Calculated properties

Crystal, Space group, Method, Remark, Result
tetragonal CrPZr, No. 129, r2SCAN meta-GGA, -, magnetic moment 0.00 μ_B/atom
tetragonal Cl6Fr2V, No. 139, r2SCAN+U+rVV10 shifted to the HSE06 gap, -, "n_o(589 nm) 1.97; n (E ∥ c, λ = 589 nm) 1.93"
orthorhombic RbScSe3Zn, No. 63, HSE06 hybrid DFT, -, computed E_gap 2.58 eV
orthorhombic CuPd6Sc5, No. 71, r2SCAN meta-GGA, -, unscreened Drude plasma frequency ħω_p 4.90 eV; lowest unscreened intraband plasma energy over electric-field directions 4.81 eV; energy of the lowest plasmon mode 10.60 eV; LSPR quality factor −ε′/ε″ (λ = 633 nm) 0.48; opaque-surface solar absorptance α_sol 37 %; visible light transmission (VLT) through a 10 nm film 49 %
L12 NbZn3, -, r2SCAN meta-GGA, -, electron occupation of the 4d subshell per niobium atom 5.3; Nb 4d-band center vs. E_F (occupied states) -1.66 eV; electron occupation of the 3d subshell per zinc atom 9.9; Zn 3d-band center vs. E_F (occupied states) -7.09 eV
tetragonal Fe5Si3, No. 140, r2SCAN meta-GGA, -, mean atoms-in-molecules (AIM) basin volume for Fe 10.8 Å^3; mean atoms-in-molecules (AIM) basin volume for Si 12.2 Å^3
monoclinic AuKP2, No. 15, r2SCAN meta-GGA, -, electron occupation of the 3p subshell per potassium atom 6.0; occupied K 3p band centre relative to the VBM -15.03 eV; electron occupation of the 5d subshell per gold atom 9.6; occupied Au 5d band centre relative to the VBM -4.47 eV; electron occupation of the 3p subshell per phosphorus atom 3.7; occupied P 3p band centre relative to the VBM -3.76 eV
hexagonal BBaRh4, No. 191, r2SCAN meta-GGA, -, imaginary part of the interband dielectric function at 0.5 eV 69; imaginary part of the interband dielectric function at 0.75 eV 54; imaginary part of the interband dielectric function at 1 eV 43; imaginary part of the interband dielectric function at 1.25 eV 35; imaginary part of the interband dielectric function at 1.5 eV 31; imaginary part of the interband dielectric function at 2 eV 24
tetragonal CuSe3Y4, No. 139, r2SCAN meta-GGA, -, worst-axis resistivity scaling figure of merit ρ_0 × λ 30.8 ×10⁻¹⁶ Ω m²
triclinic C6H9CdCl2N3S, No. 2, r2SCAN+rVV10 shifted to the HSE06 gap, -, n_∞ 1.80; ion-clamped dielectric constant 3.23; index of refraction n for 589 nm light 1.84; optical birefringence (λ → ∞) 0.249; birefringence value (Δn) at λ = 589 nm 0.283; ν_d 23
monoclinic RuSi2Y, No. 11, r2SCAN meta-GGA, "metallic, and in good metals electrons carry most of the heat", "Pugh's ratio B/G 2.15; longitudinal sound velocity v_L 6.26 km s⁻¹; transverse acoustic velocity 3.35 km s⁻¹; mean sound speed 3.74 km s⁻¹; θ_D 428 K; κ_L,min 1.1 W m-1 K-1"
monoclinic Ca5MgNi4, No. 12, r2SCAN meta-GGA, -, unscreened Drude plasma frequency ħω_p 2.95 eV; lowest unscreened intraband plasma energy over electric-field directions 2.59 eV; energy of the lowest plasmon mode 9.97 eV; LSPR quality factor −ε′/ε″ (λ = 633 nm) 0.38; opaque-surface solar absorptance α_sol 41 %; visible light transmission (VLT) through a 10 nm film 38 %
Y2Au3Al4Sn, P-4m2, r2SCAN meta-GGA, -, bulk elastic modulus 102 GPa
tetragonal Cs3F10OTe2, No. 139, HSE06 hybrid DFT, -, computed min. direct gap 1.22 eV; bandgap calculated with spin–orbit coupling (SOC) 1.11 eV
orthorhombic NiSi2Sm3, No. 62, r2SCAN meta-GGA, -, M_tot (excl. 4f) 0.95 μB per formula unit; magnetization excluding 4f moments 0.079 T; degree of spin polarisation at the Fermi energy in per cent (4f moments omitted) 43
rhombohedral BaRh12Si6, No. 166, r2SCAN meta-GGA, -, shear modulus 65.5 GPa; elastic modulus (E) 173 GPa; Poisson coefficient 0.32; calculated density 8.75 g/cm³; bulk modulus B 164 GPa; universal anisotropy index A^U 0.81